Calculations on rhombohedral Nb₂CaCN₂ (#166) with DFT (r2SCAN) yield a magnetic moment of 0.00 μ_B/atom.
With HSE06+D3, we obtain for InGaTe2 (R3m) a magnetic moment of 0.00 μ_B/atom.
Calculations on monoclinic YCCl (#12) with DFT (r2SCAN) yield a magnetic moment of 0.00 μ_B/atom.
With DFT (r2SCAN), we obtain for MoOF4 (I4) a magnetic moment of 0.00 μ_B/atom.
Calculations on monoclinic NiCoZr₂GeSb (#11) with DFT (r2SCAN) yield a magnetic moment of 0.00 μ_B/atom.
Calculations on In7AlP8 (F-43m) with r²SCAN+rVV10 yield a magnetic moment of 0.00 μ_B/atom.
Calculations on trigonal ScAg₂Li₂Te₄ (#164) with optB86b-vdW yield a magnetic moment of 0.00 μ_B/atom.
Calculations on triclinic MnMgB₂O₅ (#2) with r²SCAN+U yield a magnetic moment of 0.00 μ_B/atom.
With DFT (r2SCAN), we obtain for monoclinic AuCuO₃ (#9) a magnetic moment of 0.00 μ_B/atom.
With DFT (r2SCAN), we obtain for tetragonal Ni₆NbTa (#123) a magnetic moment of 0.00 μ_B/atom.
Calculations on LiCaN (Pna21) with DFT (r2SCAN) yield a magnetic moment of 0.00 μ_B/atom.
Calculations on Mg2AlVO6 (R3) with DFT (r2SCAN) yield a magnetic moment of 0.00 μ_B/atom.
Calculations on tetragonal AlZn₂Hf (#123) with DFT (PBEsol) yield a magnetic moment of 0.00 μ_B/atom.
With r²SCAN+rVV10, we obtain for monoclinic ZrTeSe₂ (#11) a magnetic moment of 0.00 μ_B/atom.
Calculations on rhombohedral Ti₃HfBa₄O₁₂ (#160) with DFT (r2SCAN) yield a magnetic moment of 0.00 μ_B/atom.
Calculations on GeNb2N4 (P41212) with DFT (r2SCAN) yield a magnetic moment of 0.00 μ_B/atom.
With r²SCAN+rVV10, we obtain for La6O6(O2)5 (C2/m) (remark: the magnetic order is undecided) a magnetic moment of 0.05 μ_B/atom.
Calculations on LuZrCdTl5 (P4/mmm) with DFT (r2SCAN) yield a magnetic moment of 0.00 μ_B/atom.
Calculations on hexagonal Ta₂Hf₃Si₃B (#193) with DFT (r2SCAN) yield a magnetic moment of 0.00 μ_B/atom.
Calculations on Cs3Cu5O4 (P21/c) with r²SCAN+U yield a magnetic moment of 0.00 μ_B/atom.
With DFT (r2SCAN), we obtain for orthorhombic GaZnGeN₃ (#20) a magnetic moment of 0.00 μ_B/atom.
With DFT (r2SCAN), we obtain for tetragonal Pb₂Nd₂Ca₄CO (#123) (remark: 4f moments left out) a magnetic moment of 0.00 μ_B/atom.
With rev-vdW-DF2, we obtain for (SF3)(BF4) (P213) a magnetic moment of 0.00 μ_B/atom.
With hybrid DFT (HSE06), we obtain for tetragonal BeMgTe₂ (#122) a magnetic moment of 0.00 μ_B/atom.